| crystal | symmetry | method | remark | energy of formation [eV per atom] | experiment |
|---|---|---|---|---|---|
| CdZn2HgSTe3 | Amm2 | rSCAN | doubtful: it includes the strain energy of another functional's geometry | -0.5 | - |
| Pb6HgTe7 | I4/mmm | DFT-LDA | doubtful: it includes the strain energy of another functional's geometry | -0.3 | - |
| Ti3Rh2Pt | P4/mmm | SCAN | doubtful: it includes the strain energy of another functional's geometry | -1.0 | - |
| HfPtGe | P-62m | r2SCAN meta-GGA | - | -0.9 | - |
| IrPd3In4 | P4/mmm | PBEsol+SOC | doubtful: it includes the strain energy of another functional's geometry | -0.4 | - |
| AlSe | P63/mmc | r2SCAN meta-GGA | doubtful: it includes the strain energy of another functional's geometry | -0.4 | - |
| LaCu5F8 | I-4m2 | PET-MAD-S 1.6 (machine-learned potential) | - | -2.0 | - |
| RbBeCl3 | Cmc21 | PET-OMat-S (machine-learned potential) | - | -1.9 | - |
| ordered Ca3Mg0.5Cd1.5In | I4mm | SOGGA | - | -0.3 | - |
| Ca4Pt2FeNiN2 | I4/mmm | r2SCAN meta-GGA | - | -0.8 | - |
| Ti2AuH2 | I4/mmm | OFR2 | - | -0.5 | - |
| In2Ga4P3Sb3 | P3m1 | HSE06 hybrid DFT | doubtful: it includes the strain energy of another functional's geometry | -0.2 | - |
| ordered Ga0.8Al0.2P0.2Sb0.8 | R3m | r2SCAN meta-GGA | - | -0.2 | - |
| CsYTe2 | R3m | DFT (PBEsol) | - | -1.4 | - |
| W2ReS5Te | Cm | LAK | doubtful: it includes the strain energy of another functional's geometry | -0.6 | - |
| Cd2HgBe2Te5 | R3m | HSE06 hybrid DFT | - | -0.4 | - |
| Mg2Sc3Ag | P4/mmm | PET-OMat-S (machine-learned potential) | - | -0.1 | - |
| InCoCu2Sn8 | I4/mmm | r2SCAN meta-GGA | - | 0.1 | - |
| InGaBP3 | Cm | r2SCAN meta-GGA | - | -0.3 | - |
| VB2 | R-3m | r2SCAN meta-GGA | - | -0.7 | VB2 (P6/mmm): formation enthalpy -203.67 kJ/mol (298 K) |
| RbIBr2 | R-3m | MS1 | - | -1.1 | - |
| YMoGe | P4/nmm | HSE06 hybrid DFT | doubtful | -0.6 | - |
| Ti2Mo2C3 | C2/m | optB86b-vdW | doubtful: it includes the strain energy of another functional's geometry | -0.6 | - |
| BaPdAlSi2 | I4mm | LAK | - | -0.3 | - |
| double perovskite Ba2YSbO6 | - | r2SCAN+D3(BJ) | - | -3.0 | - |
| Bi2O2Te | I4/mmm | SevenNet-0 (machine-learned potential) | - | -0.9 | - |
| InAl5N6 | P3m1 | PET-OMat-S (machine-learned potential) | - | -1.1 | - |
| YGeS | P4/nmm | r2SCAN+SOC | - | -1.5 | - |
| BaCa8As5P | P1 | r2SCAN meta-GGA | - | -1.4 | - |
| BaAg2SnS2Se2 | C2 | r2SCAN meta-GGA | - | -0.9 | - |
| In5N2PSbAs | Cm | r2SCAN meta-GGA | - | -0.1 | - |
| Ca4MgTe2S3 | Imm2 | DFT-LDA | - | -1.9 | - |